DFT results

| Compound | Space group | System | Method | Remark | Valence band maximum below the vacuum level [eV] |
|---|---|---|---|---|---|
| monoclinic ordered In₀.₇₅Ga₀.₂₅As₀.₅Sb₀.₅ | #8 | (010) surface plane, 6.6-Å-thick slab | optB88-vdW | - | 4.81 |
| Mo2Te3S | Cm | sheet, 1 layer | r2SCAN | doubtful | 4.86 |
| monoclinic ordered W₀.₂₅Mo₀.₇₅S₂ | #6 | sheet, 2 ML | HSE06@PBE | doubtful | 5.51 |
| monoclinic HfO₂ | #14 | (010) surface plane, 10.3-Å-thick slab | PBE | - | 3.41 |
| InGaSSe | - | neutral S vacancy in a sheet, 36-atom cell | HSEsol | doubtful | 5.89 |
| trigonal PtAsBr | #156 | sheet, 4 ML | PBEsol | doubtful | 4.15 |
| monoclinic Ga₃As₂Sb | #9 | (010) surface plane, 10.7-Å-thick slab | PBEsol | - | 4.77 |
| delafossite CuInO2 | R-3m | (11-20) surface, 5.0 Å film | PBEsol | - | 4.66 |